Compound & Symmetry & System & Method & Remark & Result \\
\hline
BiLaBa & I4/mmm & neutral antisite lanthanum on the barium sublattice (La(Ba)), 30 atoms per supercell & DFT-PBEsol & - & DOS within ~0.4 eV of E_F 1.178 states/eV per atom \\
CdK2Cs2P2 & R-3m & (11-20)-oriented surface, 8.6 Å thick & DFT-HSE06 & - & conduction band minimum below the vacuum level 2.0 eV \\
CuPdHf2 & P4/mmm & (110)-oriented surface, 9.2 Å thick & DFT-HSE06 & doubtful: it includes the strain energy of another functional's geometry & surface formation energy 1.7 J m⁻² \\
PtNi & C2/m & neutral vacant nickel site (Vac(Ni)) (next to 4 Ni and 8 Pt), 32 atoms per supercell & DFT-HSE06 & doubtful: the run may have ended in a false, metastable or unconverged electronic or spin state & DOS within ~0.4 eV of E_F 0.391 states/eV per atom; spin polarisation near the Fermi level -26.51 %; net spin magnetisation per cell 19.63 μB; largest atomic spin magnetic moment 1.331 μB \\
NiWHfSi3 & Pm & - & DFT-r2SCAN & - & computed VBM–CBM gap 0.0 eV \\
NiRhMg4 & I422 & - & DFT-PBEsol & - & single-crystal elastic constant C44 32.41 GPa; ν_H 0.302; longitudinal sound velocity v_l (polycrystalline) 5.164 km s⁻¹; S-wave velocity of the polycrystalline material 2.752 km s⁻¹; elastic Debye temperature θ_D 352.6 K \\
InGa2BAs4 & Cm & (010) surface, 7.8 Å film & DFT-PBEsol & - & computed direct band gap 1.069 eV \\
FeCu8 & I4/mmm & (110) surface, 10.7 Å film & EV93 & not the ground state & total magnetic moment per atom 0.3 Bohr magnetons per atom \\
PtFeTa4 & P4/mcc & - & SCAN+rVV10 & - & DOS within ~0.4 eV of E_F 0.860 states/eV per atom \\
Al6Zn2Ni & P-62m & (10-10)-oriented surface, 11.9 Å thick & DFT-PBEsol & - & surface formation energy 1.0 J m⁻² \\
SnTi4MgC2 & P-6m2 & - & DFT-PBEsol & - & DOS within ~0.4 eV of E_F 0.595 states/eV per atom \\
FeMn3Ca2C4 & C2 & - & DFT-PBEsol & - & ρ 5.186 g/cm³; mean nearest-neighbour distance 2.041 Å; lattice parameter a 5.957 Å; b-axis lattice constant 9.035 Å; c 5.108 Å; β (conventional cell) 125.7 ° \\
HgZnCu4Ge2S2Se6 & Cm & - & DFT-r2SCAN & - & average distance d_avg from Hg to the 4 nearest atoms 2.633 Å; average distance d_avg from Zn to the 4 nearest atoms 2.474 Å \\
CaAs & P-62m & - & DFT-r2SCAN & doubtful: the gap is so narrow that the bands may be crossed or inverted & computed VBM–CBM gap 0.1 eV \\
Al3GaIn3N7 & R3m & - & DFT-PBEsol & - & computed largest E_g near the Fermi energy 0.517 eV; computed HOMO-LUMO energy gap ΔE_HL 0.517 eV \\
Ag3CuSi2Se6 & P1 & - & DFT-PBEsol & - & cell volume per atom 23 Å³ per atom \\